According to DD-r2SCAN, P incorporated on the N sublattice complexed with the Ga self-interstitial in gallium nitride (GaN) (spin magnetic moments of 0 and 1 μB in charge states +3 and +2, respectively, metastable in charge state +3) (remark: one charge is never the lowest (negative U); such values missed their lab check) has a Franck–Condon energy E_FC in final charge state +3, from the ground-state geometry of initial charge state +2 of 0.91 eV, a Huang–Rhys factor S for relaxation in charge state +3 from the geometry of charge state +2 of 37, an effective phonon energy ħΩ in charge state +3, along the +3/+2 configuration coordinate of 22 meV, a Franck–Condon energy E_FC in final charge state +2, from the ground-state geometry of initial charge state +3 of 0.75 eV, a Huang–Rhys factor S for relaxation in charge state +2 from the geometry of charge state +3 of 35 and an effective phonon energy ħΩ in charge state +2, along the +3/+2 configuration coordinate of 18 meV. At the PBEsol level, the band of the symmetric W-O stretch of O bonded to Ga and W (mixed with the Ga-O stretch of O bonded to Ga and W; one mode per cell) at the reacting site after the step O-H* + O-WF5* → (O)2WF4* + HF (earlier: WF6 binds at O-H and loses F as HF) on a-InGaZnO₄ (6.9 OH/nm²) (1.2 nm² supercell) (remark: one small patch, and a learned potential made the glass; the product may have lower forms) shows an average length of the stretching bonds of 1.822 Å. At the r2SCAN on HSE06 geometries level, S incorporated on the N sublattice complexed with a vacancy on the Al sublattice in aluminum nitride (AlN) (charge 0, spin 1, about Cs symmetry, nucleus: N with 3 Al at 1.88 to 1.89 Å, with the most spin, mean of 2 alike) (remark: in a test radical the isotropic part was over 25% off the all-electron value) shows a ¹⁴N isotropic hyperfine coupling constant of 26.2 MHz and a nitrogen-14 anisotropic hyperfine parameter (A∥ − a)/2 of 18.5 MHz. At the transition-state theory on HSE06-D3(BJ)//r2SCAN+rVV10 level, the etch step (*Ge)2(*SiH)Ge• + SF4(g) → (*Ge)2(*SiH)GeF + SF3(g) (the dangling bond taking F from SF4) on Si₀.₅Ge₀.₅(100)-2×1 with one H saturating the dangling bond of each dimer atom (1.22 nm² supercell) (remark: this method missed its lab check on barriers; one random arrangement of the alloy; semilocal DFT tends to lower or remove radicals' barriers) shows a log10 reaction rate (s⁻¹ per free site, from gas, 1 Torr, 25 °C) of -2.7, a log10 reaction rate (s⁻¹ per free site, from gas, 1 Torr, 250 °C) of -0.7, a log10 reaction rate (s⁻¹ per free site, from gas, 1 Torr, 600 °C) of 0.5, a log₁₀ of the surface reaction rate constant k (s⁻¹) from the adsorbed state at 25 °C of 3.0, a log₁₀ of the surface reaction rate constant k (s⁻¹) from the adsorbed state at 250 °C of 7.3 and a log₁₀ of the surface reaction rate constant k (s⁻¹) from the adsorbed state at 600 °C of 9.6. According to HSE06-D3(BJ)//r2SCAN+rVV10, the reaction O-H* + SnCl2 → O-SnCl* + HCl (first ligand exchange) on hydroxylated rutile SnO₂ (110) surface with terminal and bridging OH densities of 4.7 and 4.7 nm⁻² respectively (surface cell area 1.29 nm²) (remark: r2SCAN+rVV10 missed its lab check on barriers; a lower path may exist; sensitive to the slab's thickness) has an E_TS relative to separated reactants of -0.52 eV and an E_b,rev referenced to the adsorbed products of 0.18 eV. According to r2SCAN+rVV10//rev-vdW-DF2, the decomposition of adsorbed TiF₄ to adsorbed TiF₃ and adsorbed F on aluminum-terminated Al₃Ti(110) with 17.1 preadsorbed aluminum atoms per square nanometer (1.4 nm² surface supercell) (remark: the same calculation in rev-vdW-DF2 missed its lab check on clean surfaces' barriers; a structure isn't fully relaxed; DFT didn't follow the whole path; it binds differently on the clean surface) has a change in transition-state energy from the clean surface, with both energies relative to the gas of 0.87 eV. According to binary-encounter-Bethe (BEB) theory on G0W0 levels//ωB97X-D3(BJ), gaseous GaH(OMe)2 (name: hydridodimethoxogallium) (remark: not checked against measurements) has an electron-impact ionisation rate coefficient for Maxwellian electrons at kT = 2 eV of 2.3e-16 m³/s, an electron-impact ionisation rate coefficient for Maxwellian electrons at kT = 3 eV of 2.1e-15 m³/s, an electron-impact ionisation rate coefficient for Maxwellian electrons at kT = 5 eV of 1.5e-14 m³/s and an electron-impact ionisation rate coefficient for Maxwellian electrons at kT = 10 eV of 8.1e-14 m³/s. According to HSE06, a silicon vacancy near the interface between SiO₂ and Si₀.₇₅Ge₀.₂₅(110) strained to the Si lattice (d_int = 2.9 Å in Si₀.₇₅Ge₀.₂₅ (interface #1), 1NN shell: 2 Ge, 2 Si) (remark: one site in one model; the carrier is trapped on other atoms nearby; this method missed its lab check) has an a_iso (29Si, atom with the most spin, q = -1) of -270.0 MHz. According to rev-vdW-DF2, the transition state for diffusion of O into the N-terminated ε-TaN(10-11) surface (O areal density 1.2 nm⁻², path endpoints: lowest-energy subsurface sites ≤ 2.15 Å and 2.15–4.3 Å deep) (remark: the saddle leads to a state with a displaced host atom) has a perpendicular height of oxygen measured from the outermost atoms of the clean surface of -1.41 Å, a d_min(O–Ta) of 1.97 Å and a q_Bader(O) of -1.25 e. According to RPBE//r2SCAN+rVV10, the etch step Br2(g) → Br (on a further Ge) + Br (on the site's own Ge), with the surface's Ge-Ge and Ge-Ge (the named bond) parted, and Ge-H formed (the first reaction of Br2 near the Ge-Ge back bond of (*Ge)3GeH) on H-terminated Ge(111) (one H per surface Ge atom) (1.25 nm² supercell) (remark: r2SCAN+rVV10 missed its lab check on barriers; a lower path may exist; another bond may react more easily) has a ΔE‡ relative to the adsorbed reactants of 0.75 eV, a TS energy relative to isolated reactants of 0.79 eV, a reverse activation energy of 0.81 eV and an overall E_a (max. rise from any state to a later state) of 0.79 eV. At the HSE06 on r2SCAN geometries level, an O atom (bonded to 1 In, 1 Ga and 1 Zn at 1.82 to 2.08 Å) in amorphous In-Ga-Zn-O (In:Ga:Zn = 2:3:1) (undefected host, quenched structure no. 8) (remark: such values missed their lab check; a learned potential made the glass) shows an electric quadrupole coupling constant C_Q of the O-17 nucleus of 5.67 MHz. According to HSE06, N on O's site next to P on Si's site in HfSiO4 (space group I41/amd) (in its lowest form at each charge) (remark: not checked against measurements) has a CTL (0/-2) referenced to the valence band edge, cell volume changed hydrostatically by -1.5% of 6.306 eV, a CTL (0/-2) referenced to the valence band edge, cell volume changed hydrostatically by +1.5% of 6.112 eV, a thermodynamic transition level ε(0/-2) relative to the valence band maximum under -2% biaxial strain in the (001) plane of 6.238 eV, a thermodynamic transition level ε(0/-2) relative to the valence band maximum under +2% biaxial strain in the (001) plane of 6.167 eV, a defect level E(0/-2) − E_v in the most stable orientation, uniaxially stressed along [100] to -1% strain of 6.217 eV and a defect level E(0/-2) − E_v in the most stable orientation, uniaxially stressed along [100] to +1% strain of 6.205 eV. At the r2SCAN+rVV10 level, the band of the Se-H stretch of weakly hydrogen-bonded SeH bonded to Si (one mode per cell) at the reacting site after the step H2Se(g) → SeH* + H* (at the two atoms of one dimer (bare Si and bare Si)) on otherwise Cl-covered Si(001)-2×1 (2.4 nm² cell) (remark: the product may have lower forms; rough for a hydrogen-bonded group) shows a 0→1 transition wavenumber (Morse oscillator estimate) of 2293 cm^-1. According to HSE06 ΔSCF, an O atom (bonded to 3 Al at 1.74 to 1.96 Å; 2.8 Å from the defect's centre; 2.2 Å into the amorphous Al2O3 from the interface) at an O vacancy with added S (charge 0; 0.1 Å into the amorphous Al2O3 from the interface) in a stack of amorphous Al2O3 on amorphous InGaZn4O7 (remark: atoms' shifts narrowly missed their lab check; one small model of the interface; includes a wider rearrangement of the stack) has an O 1s core-level shift relative to the same atom in the defect-free structure of -0.54 eV. At the optB88-vdW//rev-vdW-DF2 level, SiCl₃N(CH₃)₂(ads) → N(CH₃)₂(ads) + SiCl₃(ads) on ZrSi₂(021) (Si termination, axis order c < a < b) (remark: not checked against measurements) shows a reaction energy for separately adsorbed reactants and products of -1.19 eV. According to HSE06, Co on La's site in hexagonal La2O3 (space group P-3m1) (charge +2, spin 3, about Cs symmetry, nucleus: La with 7 O at 2.32 to 2.69 Å, 5.98 Å from the atom with the most spin) (remark: hardly checked against measurements for such a metal; a lower, rearranged state exists; the isotropic part lacks core polarization) has a ¹³⁹La Fermi contact hyperfine coupling of 0.11 MHz and an anisotropic ¹³⁹La hyperfine coupling constant b (A∥ = a + 2b) of 4.72 MHz.